Simulation summary

At the r2SCAN level, In(i) in InGaZnO4 in P2/m (Ga/Zn row ordering, q = +3, In site with 6 In–O bonds of 2.17–2.23 Å) shows a Bader charge of Zn (mean over 2 atoms 1.2 Å from the defect's centre) of 1.23 e, a Bader charge of O (mean over 2 atoms 2.1 Å from the defect's centre) of -1.27 e, a Bader charge of O (mean over 2 atoms 2.3 Å from the defect's centre) of -1.26 e, a Bader charge of O (mean over 2 atoms 2.4 Å from the defect's centre) of -1.27 e, a Bader charge of O (mean over 2 atoms 3.2 Å from the defect's centre) of -1.32 e and a Bader charge of In (mean over 2 atoms 3.7 Å from the defect's centre) of 1.89 e. At the r2SCAN level, Mo(Zn) in ZnO (charge +4, atom: Zn with 4 O at 1.90 to 2.37 Å, 3.3 Å from the defect) shows a Bader charge of Zn (ground state) of 1.27 e and a change in the Bader charge of Zn (from the perfect crystal) of 0.00 e.